DFT results

r²SCAN+rVV10 gives the reaction O-SiH2(NEt2)* + NH3 → O-SiH(NH2)(NEt2)* + H2 (co-reactant's ligand exchange; following O-H* + SiH2(NEt2)2 → O-SiH2(NEt2)* + HNEt2; the grafted Si is bonded to one O of the surface) on hydroxylated α-cristobalite SiO2(101) (single silanols, 4.9 OH/nm²) (1.63 nm² cell) (remark: charges from the smooth valence density) a net Bader charge of the reacting O at the TS of -1.48 e, a net Bader charge of the reacting Si at the TS of 2.94 e and a net Bader charge of the reacting N at the TS of -1.50 e.